According to PBEsol, TlLuTe2 [P6_3/mmc] (in the unit cell of CsLuTe2) has a stiffness matrix element C33 of 35.94 GPa, a stiffness matrix element C44 of 8.07 GPa, a VRH Poisson's ratio of 0.210, an isotropic aggregate VP of 2.162 km/s, a polycrystalline shear wave velocity of 1.310 km/s and a ΘD (elastic) of 130.0 K.